r²SCAN run on (001) GdScS3 surface (Pnma, no. 62), top layer 2 S, then S finished: surface energy = 0.86 J/m2
r²SCAN run on (110) A15 Nb3Pt surface, top layer half a layer of Nb, then Nb and Pt finished: surface energy = 2.73 J/m2
r²SCAN run on (10-11) 2H-copper scandium oxide surface, top layer half a layer of Sc, then O finished: surface energy = 1.26 J/m2
r²SCAN run on Ti2VC2 (C2/m), (101) surface, ending in Ti2VC2 over Ti2VC2 finished: surface energy = 2.27 J/m2
r2SCAN+rVV10 run on strontium triarsenide (SrAs3) (C2/m, no. 12), (110) face, top layer As, then Sr finished: surface energy = 0.86 J/m2
r2SCAN+rVV10 run on (111) antifluorite dirubidium selenide surface, top layer Rb, then Se finished: surface energy = 0.21 J/m2
r²SCAN run on (310) Nb5Te4 surface (I4/m, no. 87), top layer Te, then Nb, Te and Nb finished: surface energy = 0.38 J/m2
r²SCAN run on hafnium silicon selenide (HfSiSe) (P4/nmm, no. 129), (001) face, top layer Se, then Hf finished: surface energy = 0.08 J/m2